Calculated properties

formula, space group, system, method, remark, result
V_O with 2 added H near the a-HfO₂/a-InGaZn₄O₇ interface, -, 5.4 Å into the amorphous HfO2 from interface 1, TASK, one site in one model; shallow levels aren't counted; the passivant doesn't stay bonded at the defect; the defect moves or rebonds away from this site, equilibrium charge state over the entire bandgap of amorphous InGaZn₄O₇ 4 e
methylated a-SiO₂ (SiOCH model) with 2.8 Si-CH₃ and 1.4 OH per nm², -, "AsH3 adsorbed, 1.45 nm² cell, gas at 10 Pa", transition-state theory on rev-vdW-DF2//r2SCAN+rVV10, not checked against measurements; one patch of a glass that a learned potential made; the slab may have a lower form, "log10 θ_eq of the intact molecule at 250 °C, neglecting reactions -7.6"
ZrO₂ in the polar orthorhombic Pca2_1 phase, -, "(111) film at -1% biaxial strain, uniform polarization reversal with oxygen crossing the cation planes, through Pbcm", PBEsol, not checked against measurements, energy barrier for polarization reversal 129.9 meV per formula unit; P_s along c (ΔP/2) 65.0 μC/cm2
Ti₂CN, "I4₁/amd, #141", "silver interstitial, an ordered alloy", r2SCAN, not checked against measurements; it pushes an atom of C off its site, "dissolution energy of Ag, referenced to bulk Ag 10.94 eV"